Calculated properties

| Compound | System | Functional | Remark | Result |
|---|---|---|---|---|
| In vacancy close to the interface between Al₂O₃ and the In-terminated InP(001) surface | interface 1 (Al₂O₃ on the upper cation-terminated (001) face of InP), 0.2 Å into InP, bonded to 3 O + 2 P | r²SCAN | one site in one model; a metastable level in HSE06; not converged with the cell's size; a charge may be bound only by the small cell; the same calculation in HSE06 missed its lab check | (-2/-3) charge transition level above the VBM of InP 0.88 eV |
| α-cristobalite SiO2(101) with 4.9 single silanols per nm² | reaction O-SiH2(NHtBu)* + HCOOH → O-SiH2(O2CH)* + tBuNH2 (co-reactant's ligand exchange; following O-H* + SiH2(NHtBu)2 → O-SiH2(NHtBu)* + tBuNH2; the grafted Si is bonded to one O of the surface), 1.63 nm² cell | HSE06-D3(BJ)//r2SCAN+rVV10 with a ωB97M-V cluster correction | r2SCAN+rVV10 missed its lab check on barriers; a barrierless path may exist; a higher saddle may lie on the way; a lower path may exist; the by-product is still bonded; the saddle covers only a later part of the step; the saddle covers only part of the step | E(TS) − E(adsorbed products) 0.02 eV |